Simulation summary

Calculations on the etch step Cl(g) → Cl (on the site's own Si), with the surface's Ge-Si parted (the first reaction of Cl• near the Si-Si back bond of (*Ge)(*Si)SiCl2; once the site has reacted with 1 Cl2) on Si<sub>0.5</sub>Ge<sub>0.5</sub>(100)-(2×1) with its dimer atoms each bearing one Cl (1.22 nm² slab cell) with rev-vdW-DF2//r²SCAN+rVV10 (remark: r2SCAN+rVV10 missed its lab check on barriers; another bond may react more easily; includes the strain of a crowded layer; one random arrangement of the alloy; semilocal DFT tends to lower or remove radicals' barriers; the etchant has already bound at the start; the saddle may be that of another motion; without the halogen atom's spin-orbit coupling) yield an E<sub>TS</sub> − E<sub>separated</sub> reactants of -1.16 eV.